Q: What does r²SCAN give for an O atom (bonded to 1 Ga and 2 Zn; 2.90 Å from the defect) at an O vacancy holding two H (charge +2; as one H on metal and a hydroxyl; the missing O was bonded to 2 Ga and 1 Zn; nearest metals Ga at 1.7 Å, Ga at 1.9 Å, In at 4.0 Å, Ga at 4.0 Å and Zn at 4.2 Å) in low-density a-InGaZnO<sub>4</sub> (ρ = 5.24 g/cm³) (remark: not checked against measurements; a learned potential made the glass; without the cell's charged background, about 0.2 eV higher per unit of positive charge; with the core hole its sign may differ)?
A: The O 1s XPS binding energy shift (initial-state approximation) referenced to the mean of all O sites in the defect-free film is -0.56 eV and the initial-state ΔBE(O 1s) vs. the same atom without the defect is 0.38 eV.